Calculated properties

crystal  symmetry  theory  result
FrYS2  R-3m  PBEsol  shear modulus (Hill average) 27.28 GPa; Young's modulus (Hill average) 68.25 GPa; elastic constant C11 82.78 GPa; elastic constant C12 23.40 GPa; elastic constant C13 26.30 GPa; elastic constant C33 94.07 GPa
cubic antiperovskite Ba3SnO  -  LDA  shear modulus (Hill average) 28.97 GPa; Young's modulus (Hill average) 71.59 GPa; elastic constant C11 86.62 GPa; elastic constant C12 24.33 GPa; elastic constant C44 27.61 GPa; Poisson's ratio (Hill average) 0.235